HSE06+D3 run on BiZnO2Cl in P21/m finished: ΔHf = -1.4 eV/atom
r²SCAN run on TaNF in C2, No. 5 finished: ΔHf = -2.1 eV/atom
r2SCAN+rVV10 run on CsRbO in F4̄3m, No. 216 finished: ΔHf = -1.1 eV/atom
HSE06 run on weberite Sr₂Sb₂O₇ finished: ΔHf = -2.2 eV/atom
PBE run on Pr₂Zn₃ in Immm, No. 71 finished: ΔHf = -0.3 eV/atom
r²SCAN run on NaB2PO6 in P21 finished: ΔHf = -2.4 eV/atom
PBE0 run on CsBiF₆ in P3m1, No. 156 finished: ΔHf = -2.3 eV/atom
PBE0 run on BaSrZn4P4 in P4/mmm finished: ΔHf = -0.8 eV/atom
r²SCAN run on half-Heusler YPdSb in F-43m finished: ΔHf = -1.2 eV/atom
r2SCANh run on ScWCl₆ in Fm3̄m, No. 225 finished: ΔHf = -1.5 eV/atom
PBE run on La₂ScAlS₆ in Pmc2₁, No. 26, no spin finished: ΔHf = -1.8 eV/atom
r²SCAN run on NiGaO(PO₄) in C2/c, No. 15 finished: ΔHf = -2.0 eV/atom
r2SCAN+rVV10 run on CsTl₄BrF₄ in P4mm, No. 99 finished: ΔHf = -1.8 eV/atom
r2SCAN+rVV10 run on GeF₂ in P3₁21, No. 152 finished: ΔHf = -2.2 eV/atom [experiment: GeF2 (P212121): formation enthalpy = -157.35 kcal/mol (298 K)]
r²SCAN run on rock salt YbS finished: ΔHf = -2.5 eV/atom [experiment: formation enthalpy = -97.9 kcal/mol, or -2.12 eV/atom (298 K)]
PBE run on Rb2HgO2 in I4/mmm finished: ΔHf = -1.0 eV/atom